Calculated properties

1. Ca7ZnZr12O32 (Cm, #8): r2SCAN density 4.36 g/cm³, energy above competing phases 86 meV/atom, cohesive energy 6.85 eV/atom
2. CaCd2P2 (P-3m1, #164): r2SCAN density 4.84 g/cm³, energy above competing phases -102 meV/atom, cohesive energy 2.92 eV/atom; vs measured: density = 4.87 g/cm³ (CaAl2Si2 type, X-ray density, X-ray diffraction)
3. LaAl3O6 (C2/c, #15): r2SCAN density 4.02 g/cm³, energy above competing phases 104 meV/atom, cohesive energy 6.53 eV/atom
4. PbO (P4/nmm, #129): r2SCAN density 8.74 g/cm³, cohesive energy 4.08 eV/atom; vs measured: density = 9350 kg/m³ (red, 298 K), cohesive energy = 3.4214 eV per atom (red, 0 K)
5. Y6SbO12 (R-3, #148): r2SCAN density 5.46 g/cm³, energy above competing phases 27 meV/atom, cohesive energy 6.61 eV/atom, states at Fermi level 0.43 per eV per atom
6. BaPtAuSn2 (P4/nmm, #129): r2SCAN density 10.13 g/cm³, energy above competing phases -21 meV/atom, cohesive energy 4.31 eV/atom, states at Fermi level 0.46 per eV per atom
7. Ca3Ga2O6 (P21/c): r2SCAN density 3.55 g/cm³, energy above competing phases 71 meV/atom, cohesive energy 5.31 eV/atom
8. CuScS2 (P3m1, #156): r2SCAN density 3.96 g/cm³, energy above competing phases -30 meV/atom, cohesive energy 4.94 eV/atom